{"formula": "InGaP2", "sg": "Pna21", "xc": "ensemble Monte Carlo (on r2SCAN's valleys corrected by HSE06)", "average electron transit velocity for the first 50 nm traveled in a 20 kV/cm field [10⁷ cm/s]": 1.75, "electron drift velocity v_d at E = 20 kV/cm [10⁷ cm/s]": 1.20}
{"formula": "γ-InSe", "case": "bands: hse06, direction: fastest, kelvin: 300, field: 20, length: 50, height: 1.4", "xc": "ensemble Monte Carlo (on r2SCAN's valleys corrected by HSE06, with an input set by hand)", "remark": "with an input chosen by hand", "average electron transit velocity for the first 50 nm traveled in a 20 kV/cm field [10⁷ cm/s]": 1.47, "Monte Carlo electron mobility along the field [cm² V⁻¹ s⁻¹]": 1400}